Computed values

According to r2SCAN+rVV10, GaMe3 adsorbed on bare Ru(101̄0) (molecular adsorption, coverage 1.09 nm⁻²) (remark: at best metastable, as a reacted form is lower in r2SCAN+rVV10) has an E_def(surface) of 0.04 eV, a deformation energy of the adsorbate of 0.17 eV, an interaction energy of the deformed adsorbate and surface of -1.26 eV and a nonlocal dispersion component of E_ads of -0.44 eV. According to r2SCAN+rVV10, a 4-atom In cluster on the bare GaAs(110) surface (most favorable adsorption geometry found, cluster unreacted with the surface) (remark: this method missed its lab check; the flat form isn't level) has an E_b/n relative to isolated adatoms (positive = attractive) of 0.28 eV, a dissociation energy for loss of one atom as an isolated adatom of 0.44 eV, an average binding energy per atom of the supported cluster, free-atom reference (positive = bound) of 2.35 eV and a dissociation energy into adsorbed 2-atom and 2-atom clusters of 0.62 eV. According to LAK on r2SCAN geometries, a Zn atom (with a share of the trapped electrons; neighbours O at 1.97, 2.05 and 2.12 Å; nearest metal In at 2.60 Å; 2.46 Å from the defect) at interstitial H (charge -1; as a hydroxyl; nearest metals Zn at 2.5 Å, Zn at 2.5 Å, Zn at 2.7 Å, Ga at 2.8 Å and In at 3.1 Å) in amorphous phase of In-Ga-Zn-O with 1:1:2 cation stoichiometry (remark: such values missed their lab check; a learned potential made the glass; it may ionize in a larger cell; metals trap two of the electrons, and in HSE06 such forms are almost never as stable as charge +1; includes a lasting rearrangement of the glass) has a QCC C_Q for Zn-67 of 31.1 MHz and a η (EFG) of 0.65. At the DLPNO-CCSD(T)/CBS//B3LYP-D4 plus ωB97M-V/SMD solvation level, the wet-etch reaction in which liquid water breaks the Si-Si bond of silicon modeled as a Si(SiH₃)(OH)₂-SiH₃ cluster (direct mechanism in pure water, no adduct, 2 extra explicit H2O, alternative to the lowest-energy path found) (remark: this method missed its lab check) shows a largest free energy barrier at 25 °C measured from the reactants or any preceding minimum of 116.1 kJ/mol.